First-principles data

| crystal | symmetry | case | functional | remark | result |
|---|---|---|---|---|---|
| alpha-quartz SiO2 | P3221 | Hf on Si's site next to interstitial O, in its lowest form at each charge | DD-r²SCAN | the supercell may bias an open shell's anisotropy; not checked against measurements | lowest principal elastic dipole moment at charge -1 and EF = Ev (positive sign: defect expands the lattice) 2.0 eV; second-largest principal value of the elastic dipole tensor Pij at q = -1 with the Fermi level at the valence band edge (positive sign for expansion) 8.2 eV; maximum eigenvalue of the elastic dipole tensor Pij for q = -1 and EF = E_VBM (positive = expansive) 11.7 eV |
| bare Ta(110) | - | surface Ta atom (bonded to 2 H and 10 Ta, and to 2 Si of the adsorbate; 0.1 Å above the adsorbate-free surface's top heavy atom) beside reacted Si2H6 (split into H2Si2 (on Ta) and 4 × H (on Ta)), coverage 0.81 per nm² | r²SCAN ΔSCF on r²SCAN+rVV10 geometries | its lab check passed, but had no case like this; other products may be lower | Ta 4f7/2 core-level binding energy (CLBE, Fermi-level reference, aligned to one measured peak) 22.11 eV; Ta 4f7/2 binding energy shift relative to the substrate peak 0.54 eV; Ta 4f7/2 core-level shift excluding final-state screening, relative to the same line of the substrate 0.49 eV; final-state (screening) contribution to the Ta 4f7/2 binding energy shift from the substrate line 0.05 eV |
| amorphous InGaZnO4 with a surface OH density of 6.9 nm⁻² | - | band of the bend of OH bonded to Ga and In (the 4th highest in wavenumber of 5 such; one mode per cell) at the reacting site after the step O-SiH2(NEt2)* + H2O → O-SiH2(OH)* + HNEt2 (earlier: SiH2(NEt2)2 binds at O-H and loses NEt2 as HNEt2), 1.2 nm² cell | PBEsol | not checked against measurements; one small patch, and a learned potential made the glass; the product may have lower forms; rough, from few k-points | IR intensity per cell summed over both in-plane directions 190 km/mol |
| Ir | Fm-3m | decohesion at a (111) layer of indium atoms substituting for iridium, 3.91 In per nm² or 1 per 4 primitive cells of the plane, neutral cell, cut between atomic planes 2.22 Å apart, with In on the relaxed surface after cleaving | r2SCAN | - | work function φ (of the face with In) 4.8 eV |